1. amorphous In-Ga-Zn oxide (In:Ga:Zn = 5:1:6), Ga atom (bonded to 4 O at 1.79 to 1.95 Å), defect-free, quenched sample 6: r2SCAN with semicore states (remark: such values missed their lab check; a learned potential made the glass) ⁷¹Ga QCC (C_Q) 23.0 MHz
2. amorphous Ga-Zn-O with Ga:Zn = 5:1, Ga atom (bonded to 4 O; 3.57 Å from the defect) at interstitial H (charge -1; as a hydroxyl; nearest metals Ga at 2.4 Å, Ga at 2.6 Å, Zn at 2.7 Å, Ga at 3.0 Å and Ga at 3.2 Å): LAK on r2SCAN geometries (remark: such values missed their lab check; a learned potential made the glass; metals trap two of the electrons; includes a lasting rearrangement of the glass) ⁷¹Ga QCC (C_Q) -17.8 MHz
3. amorphous 1:4:1 indium-gallium-zinc oxide, Ga atom (neighbours O at 1.88, 1.89 and 1.93 Å; H at 1.53 Å; nearest metal Ga at 2.87 Å; 1.53 Å from the defect) at an O vacancy holding one H (charge -1; as H on metal; the missing O was bonded to 3 Ga; nearest metals Ga at 1.7 Å, Ga at 1.7 Å, Ga at 1.7 Å, Ga at 3.5 Å and Ga at 3.7 Å): LAK on r2SCAN geometries (remark: such values missed their lab check; a learned potential made the glass; metals trap two of the electrons, and in HSE06 such forms are almost never as stable as charge +1) ⁷¹Ga QCC (C_Q) -35.1 MHz, asymmetry parameter η of the electric field gradient tensor 0.26
4. amorphous 2:3:1 indium-gallium-zinc oxide, Ga atom (neighbours O at 1.88, 1.92 and 1.95 Å; H at 1.51 Å; nearest metal Ga at 3.05 Å; 1.51 Å from the defect) at an O vacancy holding one H (charge -1; as H on metal; the missing O was bonded to 2 In and 2 Ga; nearest metals In at 1.6 Å, In at 2.1 Å, Ga at 2.2 Å, Ga at 2.3 Å and Zn at 3.4 Å): HSE06 on r2SCAN geometries (remark: such values missed their lab check; a learned potential made the glass; metals trap two of the electrons, and in HSE06 such forms are almost never as stable as charge +1; the sign means little, as η is near 1) ⁷¹Ga QCC (C_Q) -36.5 MHz, asymmetry parameter η of the electric field gradient tensor 0.93
5. amorphous Ga-Zn-O with Ga:Zn = 1:5, Ga atom (bonded to 4 O; 3.84 Å from the defect) at an O vacancy holding two H (charge 0; as two H on metals; the missing O was bonded to 1 Ga and 3 Zn; nearest metals Ga at 1.8 Å, Zn at 2.0 Å, Zn at 2.7 Å, Zn at 2.8 Å and Zn at 3.1 Å): LAK on r2SCAN geometries (remark: such values missed their lab check; a learned potential made the glass) ⁷¹Ga QCC (C_Q) 16.6 MHz
6. amorphous Ga-Zn-O with Ga:Zn = 1:1, Ga atom (bonded to 4 O; 3.86 Å from the defect) at interstitial H (charge -1; as H on metal; nearest metals Zn at 1.7 Å, Ga at 1.8 Å, Zn at 3.1 Å, Zn at 3.2 Å and Ga at 3.2 Å): LAK on r2SCAN geometries (remark: such values missed their lab check; a learned potential made the glass; usually not the lowest form at this charge) ⁷¹Ga QCC (C_Q) -24.2 MHz
7. amorphous In-Ga-O with In:Ga = 1:5, Ga atom (bonded to 4 O; 3.53 Å from the defect) at interstitial H (charge -1; as H on metal; nearest metals In at 1.8 Å, Ga at 2.5 Å, Ga at 2.7 Å, Ga at 2.9 Å and Ga at 3.0 Å): DFT-r2SCAN (remark: such values missed their lab check; a learned potential made the glass; usually not the lowest form at this charge) ⁷¹Ga QCC (C_Q) 12.9 MHz, asymmetry parameter η of the electric field gradient tensor 0.24
8. amorphous In-Ga-O with In:Ga = 1:2, Ga atom (bonded to 4 O; to 6 O without the defect; 2.28 Å from the defect) at an O vacancy holding two H (charge 0; as two H on metals; the missing O was bonded to 3 Ga; nearest metals Ga at 1.9 Å, Ga at 2.3 Å, Ga at 2.7 Å, Ga at 3.0 Å and Ga at 3.3 Å): DFT-r2SCAN (remark: such values missed their lab check; a learned potential made the glass; includes a lasting rearrangement of the glass) ⁷¹Ga QCC (C_Q) 23.3 MHz, asymmetry parameter η of the electric field gradient tensor 0.49